Computed values

AlAs$_{7}$Ga$_{6}$ [No. 160] by DFT-PBEsol → mean atomic volume 22.7 Å³/atom
K2TlVSe4 [I-42m], at 0.5 GPa by PBEsol+DMFT → largest screened d-shell local moment in the paramagnetic phase 0.036 Bohr magnetons, largest equal-time local magnetic moment of any d shell 1.745 Bohr magnetons